Formula  Symmetry  Functional  Magnetic moment per atom [μB per atom]
MoLiO3  R3c  DFT (r2SCAN)  0.00